Computed values

formula; space group; functional; remark; excess enthalpy over a mechanical mixture of P2/c YNbO4 and P2/c YTaO4 [meV per atom]
monoclinic Y2TaNbO8; P2; HSE06; doubtful: it includes the strain energy of another functional's geometry; 0.434